Relaxed structures from a DFT study of O on Si's site at the quadruple Shockley stacking fault (4,4) on (0001) in SiC (P63mc); 4H polytype

They can include metastable forms, forms that only their symmetry keeps from distorting, and reference structures, such as a clean host or a free molecule. Many lattices were held, and may come from another functional. Learned potentials proposed many of the starting structures, and made any amorphous part.

A periodic cell with the fault and a point defect at one site (144 C, 1 O and 143 Si atoms), relaxed in r2SCAN:
288
Lattice="9.2277 -5.3276 0 0 10.6552 0 0 0 30.1986" pbc="T T T"
Si 4.605 -2.658 0.014
Si 7.673 -2.666 0.004
Si 3.085 0.022 0.047
Si 6.14 0.002 0.01
Si 9.221 -0.003 0.006
Si 1.545 2.674 0.003
Si 4.614 2.673 0.006
Si 7.685 2.654 0.003
Si 3.069 5.338 0.01
Si 6.146 5.344 0.004
Si 1.524 7.973 0.047
O 0.271 -0.157 0.221
C 0.108 -0.062 1.832
C 4.629 -2.672 1.906
C 7.707 -2.68 1.892
C 3.114 -0.003 1.925
C 6.171 -0.012 1.902
C 7.705 2.64 1.89
C 1.567 2.663 1.89
C 4.633 2.658 1.9
C 0.015 5.315 1.9
C 3.096 5.318 1.902
C 6.175 5.322 1.892
C 1.56 7.961 1.925
Si 6.172 -3.563 2.523
Si 1.604 -0.926 2.543
Si 4.644 -0.898 2.535
Si 7.709 -0.903 2.521
Si 0.037 1.758 2.46
Si 3.099 1.775 2.532
Si 6.168 1.764 2.522
Si 1.557 4.432 2.522
Si 4.637 4.431 2.521
Si 7.724 4.417 2.46
Si 0.013 7.086 2.532
Si 3.1 7.084 2.535
C 6.172 -3.563 4.408
C 1.565 -0.903 4.417
C 4.637 -0.899 4.419
C 7.71 -0.903 4.407
C 0.025 1.747 4.369
C 3.097 1.769 4.414
C 6.173 1.764 4.407
C 1.559 4.428 4.407
C 4.637 4.431 4.407
C 7.728 4.434 4.369
C 0.017 7.089 4.414
C 3.098 7.09 4.418
Si 7.714 -4.453 5.021
Si 6.174 -1.789 5.044
Si 1.559 0.877 5.035
Si 4.635 0.879 5.044
Si 7.709 0.874 5.042
Si 0.021 3.532 5.024
Si 3.098 3.544 5.042
Si 6.18 3.545 5.024
Si 1.556 6.203 5.044
Si 4.637 6.204 5.044
Si 0.021 8.867 5.035
Si 3.102 -1.79 5.05
C 7.709 -4.45 6.92
C 3.094 -1.786 6.939
C 6.17 -1.786 6.934
C 1.555 0.879 6.928
C 4.631 0.88 6.935
C 7.706 0.877 6.933
C 0.018 3.537 6.922
C 3.095 3.544 6.933
C 6.174 3.545 6.922
C 1.554 6.206 6.935
C 4.632 6.206 6.934
C 0.016 8.87 6.928
Si 6.171 -3.562 7.556
Si 1.554 -0.896 7.557
Si 4.632 -0.896 7.561
Si 7.708 -0.9 7.556
Si 0.016 1.765 7.554
Si 3.092 1.768 7.557
Si 6.17 1.769 7.555
Si 1.554 4.429 7.555
Si 4.634 4.431 7.556
Si 7.708 4.432 7.554
Si 0.015 7.094 7.557
Si 3.093 7.093 7.561
C 6.166 -3.559 9.443
C 1.55 -0.894 9.444
C 4.627 -0.894 9.446
C 7.704 -0.895 9.443
C 0.012 1.769 9.442
C 3.088 1.769 9.444
C 6.165 1.771 9.443
C 1.549 4.432 9.443
C 4.628 4.432 9.443
C 7.702 4.434 9.442
C 0.012 7.098 9.444
C 3.089 7.096 9.446
Si 4.627 -2.67 10.073
Si 7.702 -2.67 10.072
Si 0.011 -0.006 10.072
Si 3.088 -0.006 10.073
Si 6.165 -0.005 10.071
Si 1.549 2.657 10.072
Si 4.626 2.658 10.072
Si 7.702 2.659 10.072
Si 0.012 5.322 10.072
Si 3.088 5.32 10.071
Si 6.164 5.321 10.072
Si 1.55 7.985 10.072
C 4.622 -2.668 11.96
C 7.697 -2.668 11.96
C 0.007 -0.004 11.96
C 3.083 -0.004 11.96
C 6.16 -0.003 11.959
C 1.545 2.66 11.96
C 4.621 2.66 11.96
C 7.697 2.661 11.96
C 0.007 5.324 11.96
C 3.083 5.323 11.959
C 6.159 5.324 11.96
C 1.545 7.988 11.96
Si 7.696 -4.443 12.587
Si 3.083 -1.779 12.587
Si 6.159 -1.779 12.587
Si 1.544 0.885 12.587
Si 4.621 0.885 12.587
Si 7.697 0.885 12.587
Si 0.007 3.549 12.587
Si 3.082 3.548 12.587
Si 6.158 3.549 12.587
Si 1.545 6.212 12.587
Si 4.621 6.212 12.587
Si 0.007 8.876 12.587
C 7.692 -4.44 14.474
C 3.078 -1.776 14.474
C 6.154 -1.777 14.474
C 1.541 0.887 14.474
C 4.616 0.887 14.474
C 7.692 0.887 14.474
C 0.002 3.551 14.474
C 3.078 3.551 14.474
C 6.154 3.551 14.475
C 1.54 6.215 14.474
C 4.616 6.215 14.474
C 0.002 8.879 14.474
Si 6.154 -3.552 15.107
Si 1.539 -0.888 15.107
Si 4.616 -0.888 15.107
Si 7.691 -0.888 15.107
Si 0.002 1.775 15.107
Si 3.078 1.776 15.107
Si 6.153 1.776 15.107
Si 1.54 4.44 15.107
Si 4.615 4.439 15.107
Si 7.691 4.439 15.107
Si 0.001 7.103 15.107
Si 3.078 7.103 15.107
C 6.149 -3.55 16.999
C 9.225 -3.549 17
C 1.535 -0.886 17
C 4.611 -0.886 17
C 7.687 -0.886 16.999
C 3.073 1.778 17
C 6.149 1.778 17
C 9.225 1.778 17
C 1.535 4.442 17
C 4.611 4.442 16.999
C 7.687 4.442 17
C 3.073 7.106 17
Si 7.686 -4.437 17.625
Si 3.072 -1.773 17.626
Si 6.148 -1.773 17.626
Si 9.224 -1.773 17.626
Si 1.535 0.891 17.626
Si 4.61 0.891 17.626
Si 7.686 0.89 17.626
Si 3.072 3.555 17.626
Si 6.148 3.554 17.626
Si 9.224 3.554 17.626
Si 1.534 6.219 17.626
Si 4.61 6.219 17.626
C 7.682 -4.435 19.513
C 3.068 -1.771 19.513
C 6.144 -1.771 19.513
C 9.22 -1.771 19.513
C 1.531 0.893 19.513
C 4.605 0.893 19.513
C 7.681 0.893 19.513
C 3.068 3.558 19.513
C 6.144 3.557 19.513
C 9.22 3.557 19.513
C 1.53 6.221 19.513
C 4.606 6.221 19.513
Si 9.22 -5.322 20.141
Si 4.605 -2.658 20.141
Si 7.681 -2.658 20.141
Si 3.067 0.005 20.142
Si 6.142 0.005 20.141
Si 9.219 0.006 20.141
Si 1.53 2.67 20.141
Si 4.605 2.669 20.141
Si 7.681 2.669 20.141
Si 3.067 5.335 20.141
Si 6.144 5.333 20.141
Si 1.529 7.997 20.142
C 9.216 -5.32 22.029
C 4.601 -2.655 22.03
C 7.678 -2.656 22.028
C 3.062 0.008 22.03
C 6.136 0.006 22.029
C 9.215 0.009 22.029
C 1.526 2.672 22.028
C 4.6 2.672 22.029
C 7.677 2.671 22.028
C 3.063 5.339 22.029
C 6.14 5.335 22.028
C 1.525 8 22.03
Si 6.138 -3.543 22.655
Si 9.216 -3.543 22.655
Si 1.524 -0.879 22.659
Si 4.597 -0.881 22.661
Si 7.675 -0.879 22.654
Si 3.062 1.784 22.657
Si 6.138 1.783 22.654
Si 9.214 1.785 22.657
Si 1.525 4.45 22.654
Si 4.6 4.449 22.654
Si 7.677 4.447 22.655
Si 3.062 7.116 22.661
C 6.133 -3.54 24.541
C 9.212 -3.541 24.542
C 1.518 -0.875 24.547
C 7.669 -0.876 24.539
C 3.057 1.785 24.546
C 6.134 1.784 24.539
C 9.211 1.789 24.546
C 7.673 4.449 24.542
C 1.523 4.452 24.539
C 4.594 4.453 24.539
C 4.59 -0.88 24.552
C 3.058 7.121 24.552
Si 7.671 -4.428 25.17
Si 3.046 -1.758 25.197
Si 6.132 -1.765 25.175
Si 9.21 -1.761 25.166
Si 1.519 0.897 25.181
Si 4.596 0.898 25.177
Si 7.673 0.9 25.174
Si 3.058 3.562 25.174
Si 6.131 3.561 25.166
Si 9.211 3.565 25.181
Si 1.521 6.227 25.177
Si 4.595 6.228 25.175
C 7.669 -4.427 27.058
C 6.128 -1.764 27.068
C 9.208 -1.753 27.05
C 3.029 -1.748 27.113
C 1.515 0.902 27.079
C 4.595 0.897 27.068
C 7.673 0.902 27.066
C 3.056 3.561 27.066
C 6.123 3.559 27.051
C 9.205 3.566 27.079
C 1.522 6.229 27.068
C 4.592 6.231 27.068
Si 6.134 -3.541 27.689
Si 9.203 -3.539 27.683
Si 4.591 -0.875 27.701
Si 7.671 -0.876 27.689
Si 3.061 1.785 27.696
Si 6.134 1.787 27.689
Si 9.213 1.786 27.696
Si 1.52 4.451 27.689
Si 4.595 4.451 27.689
Si 7.668 4.456 27.683
Si 3.053 7.118 27.701
Si 1.471 -0.849 27.754
C 9.221 -3.35 29.508
C 7.512 4.346 29.508
C 6.134 -3.541 29.573
C 4.596 -0.883 29.585
C 7.671 -0.874 29.574
C 3.074 1.781 29.582
C 6.135 1.768 29.574
C 9.223 1.776 29.582
C 1.538 4.459 29.574
C 4.593 4.45 29.574
C 3.063 7.118 29.585
C 1.509 -0.871 29.714

A periodic cell with the fault and a point defect at one site (144 C, 1 O and 143 Si atoms), relaxed in r2SCAN:
288
Lattice="9.2277 -5.3276 0 0 10.6552 0 0 0 30.1986" pbc="T T T"
Si 7.686 -2.659 0.017
Si 2.992 0.012 0.018
Si 6.124 0.006 0.009
Si 7.713 2.629 0.015
Si 1.543 2.668 0.017
Si 4.619 2.663 0.01
Si 0 5.309 0.007
Si 3.105 5.333 0.009
Si 6.237 5.34 0.018
Si 1.515 7.957 0.015
Si 4.609 7.991 0.01
C 4.615 -2.666 1.901
C 7.686 -2.654 1.903
C 3.063 -0.001 1.902
C 6.144 0.001 1.9
C 1.543 2.673 1.903
C 4.613 2.662 1.901
C 7.692 2.656 1.902
C 0 5.326 1.901
C 3.084 5.329 1.9
C 6.165 5.326 1.902
C 1.537 7.984 1.902
C 0 0.001 2.106
Si 6.158 -3.55 2.528
Si 4.608 -0.889 2.523
Si 7.687 -0.885 2.526
Si 0 1.788 2.507
Si 3.071 1.777 2.529
Si 6.149 1.774 2.528
Si 1.542 4.443 2.526
Si 4.62 4.439 2.523
Si 7.687 4.43 2.535
Si 0 7.1 2.532
Si 3.08 7.101 2.528
Si 1.541 9.758 2.535
C 6.153 -3.553 4.413
C 4.613 -0.889 4.411
C 7.689 -0.885 4.413
C 0 1.785 4.417
C 3.075 1.775 4.413
C 6.15 1.774 4.414
C 1.54 4.443 4.413
C 4.616 4.438 4.411
C 7.683 4.431 4.429
C 0 7.102 4.416
C 3.078 7.102 4.414
C 1.545 9.759 4.429
Si 7.693 -4.44 5.043
Si 6.152 -1.776 5.043
Si 1.536 0.887 5.043
Si 4.613 0.886 5.045
Si 7.689 0.888 5.047
Si 0 3.557 5.046
Si 3.076 3.552 5.043
Si 1.539 6.216 5.047
Si 4.616 6.214 5.045
Si 6.147 3.547 5.052
Si 0 8.877 5.05
Si 3.081 8.875 5.052
C 7.69 -4.44 6.937
C 3.079 -1.778 6.943
C 6.152 -1.776 6.936
C 1.538 0.888 6.937
C 4.614 0.886 6.937
C 7.689 0.888 6.939
C 6.149 3.55 6.943
C 0 3.554 6.939
C 3.076 3.552 6.936
C 1.539 6.216 6.939
C 4.615 6.214 6.937
C 0 8.878 6.942
Si 6.152 -3.552 7.561
Si 1.539 -0.888 7.563
Si 4.615 -0.889 7.564
Si 7.69 -0.888 7.563
Si 0 1.776 7.561
Si 3.076 1.775 7.561
Si 6.151 1.774 7.564
Si 1.538 4.44 7.563
Si 4.613 4.439 7.564
Si 7.689 4.439 7.563
Si 0 7.103 7.564
Si 3.077 7.102 7.564
C 6.152 -3.552 9.449
C 1.539 -0.888 9.45
C 7.69 -0.888 9.449
C 0 1.776 9.449
C 3.076 1.776 9.449
C 1.539 4.44 9.45
C 7.69 4.44 9.45
C 4.615 -0.888 9.45
C 6.152 1.775 9.451
C 4.613 4.44 9.45
C 0 7.103 9.45
C 3.076 7.103 9.451
Si 4.614 -2.664 10.076
Si 7.69 -2.664 10.075
Si 0 0 10.076
Si 3.076 0 10.076
Si 6.152 0 10.077
Si 1.538 2.664 10.075
Si 4.614 2.664 10.076
Si 7.69 2.664 10.076
Si 0 5.327 10.076
Si 3.076 5.327 10.077
Si 6.152 5.328 10.076
Si 1.538 7.991 10.076
C 4.614 -2.664 11.963
C 7.69 -2.664 11.963
C 0 0 11.963
C 3.076 0 11.963
C 6.152 0 11.964
C 1.538 2.664 11.963
C 4.614 2.664 11.963
C 7.69 2.664 11.963
C 0 5.328 11.964
C 3.076 5.328 11.964
C 6.152 5.328 11.963
C 1.538 7.992 11.963
Si 7.69 -4.44 12.589
Si 3.076 -1.776 12.589
Si 6.152 -1.776 12.589
Si 1.538 0.888 12.589
Si 4.614 0.888 12.589
Si 7.69 0.888 12.589
Si 0 3.552 12.589
Si 3.076 3.552 12.589
Si 6.152 3.552 12.589
Si 1.538 6.216 12.589
Si 4.614 6.216 12.589
Si 0 8.88 12.589
C 7.69 -4.439 14.475
C 3.076 -1.775 14.475
C 6.152 -1.776 14.476
C 1.539 0.888 14.475
C 4.614 0.888 14.476
C 7.69 0.888 14.476
C 0 3.552 14.475
C 3.076 3.552 14.476
C 6.152 3.552 14.475
C 1.538 6.216 14.476
C 4.614 6.216 14.476
C 0 8.88 14.475
Si 6.152 -3.551 15.106
Si 1.538 -0.888 15.106
Si 4.614 -0.888 15.106
Si 7.69 -0.888 15.106
Si 0 1.776 15.106
Si 3.076 1.776 15.106
Si 6.152 1.776 15.106
Si 1.538 4.44 15.106
Si 4.614 4.44 15.106
Si 7.69 4.44 15.106
Si 0 7.104 15.106
Si 3.076 7.104 15.106
C 6.152 -3.551 16.998
C 1.539 -0.887 16.998
C 4.614 -0.887 16.998
C 7.69 -0.888 16.998
C 0.001 1.776 16.998
C 3.076 1.776 16.998
C 6.152 1.776 16.998
C 1.539 4.44 16.998
C 4.614 4.441 16.998
C 7.69 4.44 16.998
C 0.001 7.104 16.998
C 3.076 7.104 16.998
Si 7.69 -4.439 17.622
Si 3.077 -1.775 17.623
Si 6.152 -1.775 17.623
Si 1.539 0.888 17.622
Si 4.614 0.889 17.623
Si 7.69 0.888 17.623
Si 0.001 3.552 17.622
Si 3.077 3.552 17.623
Si 6.152 3.552 17.623
Si 1.538 6.216 17.623
Si 4.614 6.216 17.623
Si 0.001 8.88 17.623
C 7.69 -4.439 19.509
C 3.077 -1.775 19.51
C 6.152 -1.775 19.51
C 1.539 0.889 19.509
C 4.615 0.889 19.509
C 7.69 0.888 19.509
C 0.001 3.552 19.509
C 3.077 3.553 19.51
C 6.152 3.553 19.51
C 1.539 6.216 19.509
C 4.614 6.217 19.509
C 0.001 8.88 19.509
Si 4.615 -2.663 20.136
Si 7.69 -2.663 20.136
Si 0.001 0.001 20.135
Si 3.077 0.001 20.136
Si 6.152 0.001 20.136
Si 1.539 2.664 20.136
Si 4.614 2.665 20.136
Si 7.69 2.664 20.135
Si 0.001 5.327 20.135
Si 3.077 5.329 20.136
Si 6.152 5.329 20.136
Si 1.539 7.992 20.135
C 4.615 -2.662 22.024
C 7.69 -2.663 22.023
C 0.001 0.001 22.021
C 3.077 0.002 22.023
C 6.152 0.001 22.023
C 1.539 2.664 22.023
C 4.614 2.665 22.024
C 7.69 2.664 22.022
C 0.001 5.326 22.021
C 3.077 5.329 22.023
C 6.152 5.329 22.023
C 1.539 7.992 22.022
Si 6.152 -3.55 22.65
Si 1.539 -0.886 22.645
Si 7.689 -0.888 22.648
Si 0.001 1.777 22.648
Si 3.077 1.777 22.65
Si 6.152 1.777 22.649
Si 1.54 4.44 22.648
Si 7.69 4.441 22.645
Si 0.001 7.101 22.645
Si 3.077 7.105 22.649
Si 4.614 -0.887 22.65
Si 4.615 4.441 22.65
C 6.153 -3.55 24.538
C 1.539 -0.886 24.531
C 4.613 -0.886 24.538
C 7.687 -0.887 24.534
C 0.001 1.779 24.534
C 3.076 1.777 24.538
C 6.152 1.777 24.537
C 1.542 4.44 24.534
C 4.616 4.441 24.538
C 7.69 4.441 24.531
C 0.001 7.098 24.529
C 3.077 7.105 24.537
Si 0.001 8.874 25.147
Si 7.692 -4.437 25.165
Si 3.075 -1.775 25.166
Si 6.151 -1.775 25.171
Si 1.537 0.89 25.165
Si 4.614 0.889 25.17
Si 7.689 0.887 25.166
Si 0.001 3.558 25.163
Si 3.078 3.553 25.171
Si 6.154 3.553 25.166
Si 1.54 6.215 25.165
Si 4.615 6.217 25.17
C 0.001 3.564 27.049
C 0.001 8.863 27.029
C 7.694 -4.44 27.058
C 6.147 -1.775 27.066
C 1.534 0.888 27.058
C 4.613 0.89 27.063
C 7.687 0.887 27.058
C 3.082 3.552 27.066
C 6.16 3.554 27.063
C 1.542 6.214 27.058
C 4.616 6.217 27.063
C 3.069 8.881 27.063
Si 6.156 -3.552 27.689
Si 4.603 -0.886 27.689
Si 7.687 -0.888 27.688
Si 0 1.782 27.685
Si 3.073 1.775 27.689
Si 6.154 1.776 27.686
Si 1.542 4.44 27.688
Si 4.626 4.442 27.689
Si 7.715 4.435 27.653
Si 0.001 7.093 27.679
Si 3.075 7.104 27.686
Si 1.514 9.763 27.653
C 0 1.969 29.515
C 7.814 4.391 29.541
C 1.415 9.719 29.541
C 6.159 -3.55 29.575
C 4.559 -0.885 29.576
C 7.667 -0.877 29.575
C 3.069 1.778 29.575
C 6.153 1.782 29.572
C 4.669 4.443 29.576
C 1.562 4.451 29.575
C 0 7.07 29.568
C 3.076 7.109 29.572
O 9.227 5.017 29.984
